Calculated properties

[r²SCAN] Mg2 Ni1 (space group Cmcm): theoretical density = 3.63 g/cm³, energy of cohesion = 2.71 eV atom⁻¹, D(E_F) = 0.423 per eV per atom [experimental value: Mg2 Ni1 (Mg2 Ni1 type, P6222): density = 3.46 g/cm³]
[r2SCAN+rVV10] Br1 In1 O1 (space group I4/m): theoretical density = 5.69 g/cm³, E_hull (compound itself excluded from the hull) = 88 meV atom⁻¹, energy of cohesion = 3.75 eV atom⁻¹
[r²SCAN] Ba6 Hf5 O18 Ti1 (space group Cmmm): theoretical density = 7.96 g/cm³, E_hull (compound itself excluded from the hull) = 6 meV atom⁻¹, energy of cohesion = 6.94 eV atom⁻¹
[r²SCAN] Ru2Ir2BeSi2 (space group Pnma): theoretical density = 12.49 g/cm³, energy of cohesion = 6.31 eV atom⁻¹, D(E_F) = 0.351 per eV per atom